formula, space group, functional, bulk modulus [GPa]
monoclinic Sr₂Sn₂As₂P, C2/m, r²SCAN+rVV10, 46